Calculated properties

acetic acid adsorbed on Ge(111), with one Cl on each top Ge atom, not dissociated, surface concentration 0.80E14 cm-2 / r2SCAN+rVV10 / adsorbate charge state from Bader charge analysis (net charge, electron gain negative) 0.00 e / vacuum level shift ΔE_vac due to adsorption -0.08 eV
beta-Ga₂O₃ (010) (clean surface), N atom (bonded to 2 C and Hf, and to Ga of the surface; N-C 1.49 to 1.50 Å, N-Hf 2.22 Å, N-surface Ga 2.02 Å) of intact adsorbed Hf(NMe2)4, surface coverage 0.73 nm⁻² / r2SCAN ΔSCF on r2SCAN+rVV10 geometries (remark: its lab check passed, but had no case like this; the surface is metastable, as it has a lower form; partly dissociated, with a bond stretched by over 18%; a bond of the surface opens) / N 1s binding energy (referenced to the vacuum level of the adsorbate-free surface, calibrated to one measured line) 404.85 eV
reactant complex of the gas-phase protolysis Nb((CH3)3CN)(N(CH3)2)3 + CH3CH(CH3)OH → Nb(CH3CH(CH3)O)((CH3)3CN)(N(CH3)2)2 + HN(CH3)2, total electron spin 0 / ωB97X-D3(BJ) / H-N bond distance (bond that forms during the reaction) 2.06 Å / Mayer bond order (MBO) of the H–N bond created during the reaction 0.03
Ir(211) surface step N₂H₄(a) → NH₂NH(a) + H(a) (1.6 MeCp/nm² preadsorbed), lateral cell area: 1.82 nm² / rev-vdW-DF2 (remark: this method missed its lab check on clean surfaces' barriers; the clean surface's cell may differ in width) / transition-state destabilization relative to the clean surface, both energies referenced to the gas (positive = less stable) 0.33 eV
homogeneous gas-phase protolytic reaction between Pt(CH₃)(OH)(CO)₂ and H₂O producing Pt(OH)₂(CO)₂ and CH₄ / PW6B95-D3(BJ)//ωB97X-D3(BJ) (remark: the same calculation in ωB97M-V missed its lab check on activation energies) / 298 K activation enthalpy for the singlet channel measured from the separated-reactant asymptote 206.9 kJ mol⁻¹
zincblende GaAs (F-43m, no. 216), chlorine-on-arsenic substitution, net magnetization 0 μB (q = +2), 1 μB (q = +1) / HISS (remark: one charge is never the lowest (negative U); such values missed their lab check) / vertical emission energy for recombination of a conduction band electron with the defect in charge state +2 0.06 eV / vertical defect-to-conduction-band transition energy, initial charge +1 0.82 eV / vertical optical emission energy, defect to valence band, charge +1 before capture 0.90 eV / vertical photoionisation energy for hole release from charge state +2 1.66 eV
transition state of the gas-phase protolysis Rh(MeCp)(chd) + CH3SH → Rh(CH3S)(chd) + MeCpH, singlet path; MeCpH: 1-methylcyclopentadiene, chd: 1,3-cyclohexadiene / ωB97X-D3(BJ) / imag. freq. (abs. value) 1026 cm^-1 / net charge of the first reactant fragment from Hirshfeld population analysis 0.06 e
interstitial H atom close to the interface between Al₂O₃ and 4H-SiC(0001), depth 5.1 Å into 4H-SiC measured from interface 2, the (000-1) C face of 4H-SiC facing Al₂O₃, 1 C and 1 Si bonding partners at charge +1, 3 Si at charge -1 / HISS (remark: one site in one model; shallow levels aren't counted) / q(EF = E_VBM), 4H-SiC 1 e / equilibrium defect charge with EF aligned to the bottom of the conduction band of 4H-SiC -1 e
monoclinic HfO₂, silicon-on-hafnium substitution adjacent to a barium-on-hafnium substitution, in the q = -2 charge state / r2SCAN / O Bader charge (one atom, 1.1 Å from the defect center) -1.51 e / O Bader charge (one atom, 1.9 Å from the defect center) -1.42 e / O Bader charge (one atom, 2.2 Å from the defect center) -1.48 e / O Bader charge (one atom, 2.7 Å from the defect center) -1.34 e / Hf Bader charge (one atom, 2.9 Å from the defect center) 2.63 e / Bader charge on a single O atom at 3.2 Å from the defect centre, the lower of 2 distinct values there -1.46 e
MoC (P-6m2), La on Mo's site / PBEsol on r2SCAN geometries (remark: not checked against measurements) / solution energy of La relative to bulk La and bulk Mo 6.02 eV
bixbyite Sc₂O₃, manganese diffusing interstitially, path: the lowest for long-range travel, charge +3 / PBEsol (remark: a rival form or path lies close; the supercell may bias an open shell's anisotropy; not checked against measurements) / lowest eigenvalue of the saddle-point elastic dipole tensor relative to the orientation-averaged ground state (positive for lattice expansion) -4.0 eV / intermediate principal value of the saddle-point elastic dipole tensor relative to the orientation-averaged ground state (positive = expansive) 3.8 eV / highest principal value of the activation elastic dipole tensor (saddle point minus orientation-averaged ground state, positive for expansion) 16.4 eV
INT-2 in the H₂O₂-driven aqueous oxidation of the In-P bond of In(OH)₂(H₂O)-PH₂ representing InP, 1 further explicit water, etchant at 1 mol/L, multistep oxidation; at this point: with the bond whole and a new group other than water on the metal after the oxidant has split / ωB97M-V/SMD//B3LYP-D4 / Wiberg bond index of the In–P bond to the leaving group 0.69 / IAO partial charge of the central In 1.38 e / q_IAO(leaving P) 0.86 e
pre-reaction complex of the gas-phase ligand exchange MoI₄ + SiH₃N(CH₃)₂ → Mo(N(CH₃)₂)I3 + SiH₃I, triplet multiplicity / ωB97X-D3(BJ) / Mo–I distance (bond broken in the reaction) 2.58 Å / Mayer bond order of the Mo–I bond broken in the reaction 1.16 / Si–N distance (bond broken in the reaction) 1.81 Å / Mayer bond order of the Si–N bond broken in the reaction 0.82 / Mo-N bond distance (bond that forms during the reaction) 2.36 Å / Mayer bond order (MBO) of the Mo–N bond created during the reaction 0.33
wurtzite GaN (P6₃mc, no. 186), gallium-site vacancy adjacent to an aluminum-on-gallium substitution, net magnetization 2 μB (q = -1), 1 μB (q = -2) / HSE06 + one-dimensional multiphonon theory (remark: the carrier changes its orbital on the way; from an extrapolated curve; other routes probably dominate; such values missed their lab check badly, and real capture can be far faster) / hole trapping cross-section at 300 K, direct multiphonon mechanism, trap charge -2 before capture 2.5e-21 cm² / hole trapping cross-section at 150 K, direct multiphonon mechanism, trap charge -2 before capture 1.2e-21 cm² / hole trapping cross-section at 450 K, direct multiphonon mechanism, trap charge -2 before capture 1.1e-20 cm² / direct multiphonon hole capture coefficient at 300 K for the defect in charge state -2 2.6e-14 cm³/s / local Arrhenius activation energy of the cross-section for capturing a hole at charge -2, near 300 K 0.07 eV
a shorted capacitor of tetragonal (P4mm) BaTiO3 (001) between VN(001) electrodes, 16 cation planes thick, ending in TiO2 below and BaO above, rock-salt VN strained to fit the film, abrupt single-domain model / PBEsol on r2SCAN+rVV10 geometries (remark: not checked against measurements; carriers spilled into the film in r2SCAN+rVV10, so barriers and fields reflect a pinned band edge, not the interface; such voltages were far off in lab checks, mostly with the wrong sign) / Vbi at D = 0 (top electron barrier minus bottom) -0.11 V
MgAl₂O₄ spinel, selenium-on-oxygen substitution / r2SCAN with HSE06 band edges (remark: a further charge may be stable) / highest stable defect charge state 4 e / lowest stable defect charge state 0.00 e
gas-phase ligand metathesis Ir(hfac)(CO)₂ + AlCl₃ → IrCl(CO)₂ + Al(hfac)Cl₂, hfac: hexafluoroacetylacetonate / transition-state theory with Eckart tunneling on r2SCAN-D4//ωB97X-D3(BJ) (remark: not checked against measurements; overstated, as the saddle lies below the reactants) / log10(k∞/cm³ molecule⁻¹ s⁻¹) at 100 °C -10.1 / log10(k∞/cm³ molecule⁻¹ s⁻¹) at 200 °C -11.2 / log10(k∞/cm³ molecule⁻¹ s⁻¹) at 300 °C -12.0 / log10(k∞/cm³ molecule⁻¹ s⁻¹) at 400 °C -12.6
c-In₂O₃, manganese-on-indium substitution, In(C2) site, +2 charge state, 2 unpaired electrons / r2SCAN (remark: sensitive to a small gap between the defect's levels) / smallest eigenvalue of the on-site force-constant matrix of Mn 18.6 eV/Å² / intermediate principal value of the onsite force-constant tensor Φii of the manganese atom 23.9 eV/Å² / on-site force constant of Mn along the stiffest direction 24.6 eV/Å²
extra Y atom in amorphous sp²-bonded BN, average of the lowest-energy sites of the cells / DD-PBE0 on r2SCAN geometries (remark: not checked against measurements; the glass is a bond-switching model; a charge between them is left out, as it didn't stay on the guest) / (3+/+) thermodynamic transition level above the valence band edge 1.57 eV
Mo(110), with half a layer of O in threefold hollows (2×1), one impact of a neutral 50 eV Ar atom, incident along the normal, on a line that passes 0.72 Å from O 1.1 Å above the top and 0.97 Å from Mo 0.1 Å below the top, slab at 0 K, at the moment of the greatest force on the projectile / PBEsol on r2SCAN geometries (remark: not checked against measurements; one trajectory, not a mean) / E_pot relative to the resting slab plus the isolated projectile 30.85 eV
single interstitial Ti atom in a-SiO₂, 0 charge state, average over supercells / r2SCAN (remark: a learned potential made the glass; a saddle is unconfirmed) / QTAIM charge of Ti at the transition state of migration 1.38 e / M_tot (migration transition state) 2 μB / nearest-neighbour distance of Ti at the migration saddle point 1.95 Å / host strain energy at the saddle point of the hop 6.94 eV
orthorhombic Sb₂S₃, lanthanum-on-antimony substitution, Wyckoff 4c, CN = 6 (S), d_avg = 2.84 Å / r2SCAN+rVV10 with HSE06 band edges (remark: a lower state may be missing; the carriers may be the host's own; a charge may not be stable; less sure for a partly filled d or f shell) / (2+/0) thermodynamic transition level above the valence band edge 0.40 eV / (2+/0) thermodynamic transition level below the conduction band edge 1.43 eV / (0/2-) thermodynamic transition level above the valence band edge 1.60 eV / (0/2-) thermodynamic transition level below the conduction band edge 0.23 eV
rhombohedral LaAlO3 (R-3c), Mn on Al's site / HSE06 (remark: this charge state isn't settled) / nearest-neighbor Mn-O distance (charge state +4) 1.88 Å / off-center distance of the Mn dopant, charge state +4 0.00 Å / nearest-neighbor Mn-O distance (charge state +1) 1.88 Å / off-center distance of the Mn dopant, charge state +1 0.00 Å / nearest-neighbor Mn-O distance (charge state 0) 1.88 Å / off-center distance of the Mn dopant, charge state 0 0.00 Å
rutile GeO₂, aluminum-on-germanium substitution adjacent to an aluminum-on-germanium substitution, ground-state configuration in each charge state / HSEsol (remark: the pair may not be bound; not checked against measurements) / algebraically smallest eigenvalue of Pij, the elastic dipole tensor, in the -2 charge state with EF at the valence-band edge (positive if the crystal expands) -0.8 eV / elastic dipole P_mid (intermediate eigenvalue, positive for outward expansion of the crystal), charge -2, EF = VBM 1.5 eV / elastic dipole tensor, max. principal value (q = -2, EF at VBM, > 0 for expansion) 1.7 eV